First-principles data

We ran ωB97M-V//ωB97X-D3(BJ) on the gas-phase DEA pathway from ZnCl2(C2H4) to Cl plus a ZnCl(C2H4)⁻ ion consisting of weakly bound subunits (remark: not checked against measurements) and found that its minimum energy thermochemically required for the reaction at 0 K is 2.43 eV.

When an isolated pair of neutral Se and Br atoms (lowest electronic state found, spin-unrestricted) is calculated with scalar-relativistic r2SCAN, the ⟨S²⟩(R = 1.3 Å) is 0.75, the ⟨S²⟩(R = 1.4 Å) is 0.75, the ⟨S²⟩(R = 1.5 Å) is 0.75, the ⟨S²⟩(R = 1.6 Å) is 0.75, the ⟨S²⟩(R = 1.8 Å) is 0.75 and the ⟨S²⟩(R = 2 Å) is 0.75.

When the reaction O-H* + MoO2Br2 → O-MoO2Br* + HBr on hydroxylated m-ZrO2(-111) with 4.5 bridging OH/nm² (at a gas pressure of 10 Pa, in a 1.33 nm² simulation cell) is calculated with transition-state theory on HSE06-D3(BJ)//r2SCAN+rVV10 (remark: r2SCAN+rVV10 missed its lab check on sticking probabilities; includes a rearrangement of the surface; the adsorbed molecule has a nearly broken bond; with estimated vibrations), the log10(net TOF / s⁻¹) at 150 °C, without competing reactions is 4.1, the log10(net TOF / s⁻¹) at 250 °C, without competing reactions is 4.1, the log10(net TOF / s⁻¹) at 350 °C, without competing reactions is 4.1 and the log10(net TOF / s⁻¹) at 450 °C, without competing reactions is 4.1.

We ran detailed balance with unit sticking on optB88-vdW//rev-vdW-DF2 on SiCl3OCH(CH3)2(ads) on the mixed Si–Ti termination of C54-TiSi2(131) (unit cell edges a < b < c) (remark: the same calculation in rev-vdW-DF2 missed its lab check on binding energies) and found that its log10 k_des (s⁻¹) at 200 °C is 4.3, its log10 k_des (s⁻¹) at 300 °C is 6.7 and its log10 k_des (s⁻¹) at 400 °C is 8.3.

When the aqueous cleavage of the Si-O bond of Si(OH)F2-OSiH3 (a cluster model of SiO2) by HF2⁻ (2 further explicit waters, etchant at 1 mol/L, an alternative to the lowest path found, associative path) is calculated with DLPNO-CCSD(T)/CBS//B3LYP-D4 plus ωB97M-V/SMD solvation (remark: this method missed its lab check), the Gibbs free energy barrier at 25 °C (largest rise from the reactants or any preceding minimum) is 46.0 kJ/mol.

We ran PBEsol on Mo_4 on α-Al2O3(0001) with 15.3 μ-OH per nm² (hydroxylated surface) (lowest-energy structure found, unreacted with the surface) (remark: the same calculation in r2SCAN+rVV10 missed its lab check; rests on an intact structure that is metastable against reacting with the surface) and found that its energy released per atom when isolated adatoms aggregate into the cluster (positive if exothermic) is 3.15 eV and its detachment energy of one atom to an isolated adatom is 4.30 eV.

We ran PBE0-D3(BJ)//ωB97X-D3(BJ) on dissociative electron attachment to gas-phase AuI producing Au⁻ and I (remark: not checked against measurements; includes a large, rough spin-orbit shift) and found that its minimum energy thermochemically required for the reaction at 0 K is 0.28 eV.

When the formation of MoF2* and F* from MoF3* on the Mo/N-terminated β-Mo2N(001) slab is calculated with harmonic transition-state theory on rev-vdW-DF2 (remark: this method missed its lab check on barriers), the log10 of the forward rate coefficient in s⁻¹ at 200 °C is 7.5, the log10 of the forward rate coefficient in s⁻¹ at 300 °C is 8.4, the log10 of the forward rate coefficient in s⁻¹ at 400 °C is 9.1 and the log₁₀(k_−1/s⁻¹), reverse step, per site with θ = 1 for each reacting adsorbate, T = 300 °C is 8.3.

When CNH* dissociation into NH* and C* on Rh(111) with 4.0 preadsorbed C atoms per nm² (A = 1.01 nm²) is calculated with rev-vdW-DF2 (remark: not checked against measurements; the layer rearranges into a higher form than its reference, and a lower one may exist), the reaction energy with each species adsorbed separately is 0.35 eV.

We ran transition-state theory on r2SCAN+rVV10 on the reaction N-H* + HfCp(OMe)3 → N-Hf(C5H5)(OMe)2* + MeOH (HfCp(OMe)3 = (cyclopentadienyl)trimethoxohafnium) at a full inhibitor layer of acetylacetone (enol) (bound by Hacac + NH2* → C5H7O2* + NH3; 3.4 per nm²) on amorphous Si3N4 with 4.3 NH2 and 4.3 NH per nm² (1.16 nm² cell, gas at 10 Pa) (remark: not checked against measurements; from a constrained structure, not a true saddle; its edge-sharing tetrahedra may be unusually reactive; one patch of a glass that a learned potential made; the final products' energy is unknown; the slab has a lower form; with estimated vibrations) and found that its log10(net TOF / s⁻¹) at 150 °C, without competing reactions is -48.0, its log10(net TOF / s⁻¹) at 250 °C, without competing reactions is -39.8 and its log10(net TOF / s⁻¹) at 350 °C, without competing reactions is -34.3.

When a Zn atom (bonded to 4 O; 3.76 Å from the defect) at interstitial H (charge +1; as a hydroxyl; nearest metals Zn at 2.4 Å, Zn at 2.4 Å, Zn at 2.4 Å, In at 2.5 Å and In at 2.7 Å) in indium zinc oxide (amorphous, 1 In per 3 Zn) is calculated with HSE06 on r2SCAN geometries (remark: such values missed their lab check; a learned potential made the glass), the ⁶⁷Zn quadrupole coupling C_Q (eQV_zz/h) is -18.2 MHz.

We ran CCSD(T)//ωB97X-D3(BJ) on the LaCl2 + Br⁻ channel of DEA to gaseous LaCl2Br (remark: not checked against measurements) and found that its minimum energy thermochemically required for the reaction at 0 K is 1.38 eV.

When atomic Cl adsorbed on Al-terminated RuAl(100) precovered with 5.6 CH3 per nm² (1.07 nm² cell) is calculated with optB88-vdW//rev-vdW-DF2 (remark: the same calculation in rev-vdW-DF2 missed its lab check on clean surfaces), the E_ads (negative if bound) is -3.81 eV and the change in adsorbate binding energy from the clean surface (positive = weakened, negative = strengthened) is 0.44 eV.

When gaseous Zr(allyl)(NMe2)3 is calculated with PBE0-D3(BJ), the dipole moment is 0.75 D, the HOMO level is -5.61 eV, the calculated H-L gap is 4.92 eV, the ZPE correction to the electronic energy is 821.8 kJ/mol, the S⦵(298 K) is 609 J/(mol K) and the harmonic IR peak position of the most intense band is 2958 cm⁻¹.

When the gas-phase reaction Se(OiPr)2 → Se(OH)(OiPr) + propene is calculated with CCSD(T)//PBE0-D3(BJ) (remark: not checked against measurements), the ΔH_rxn at 298 K is 73.2 kJ/mol.

We ran B2GP-PLYP-D3(BJ)//ωB97X-D3(BJ) on the gas-phase dissociative electron attachment e⁻ + NClBr2 → NClBr⁻ (as loosely held pieces) + Br (remark: not checked against measurements) and found that its minimum energy thermochemically required for the reaction at 0 K is -1.20 eV.